Task: estimate the HSE06 on r2SCAN+rVV10 geometries result for a free-standing (100) film of 6 cation layers cut from polar orthorhombic (Pca21) Hf0.5Zr0.5O2 (polar axis c, Hf and Zr in alternate planes, with 2 H2O taken up on each face per 26 Å² cell) (remark: the same calculation in r2SCAN+rVV10 missed its lab check).
Answer: E_surf (mean of both faces, relative to the crystal and free H2O at 0 K) 0.00 J m⁻²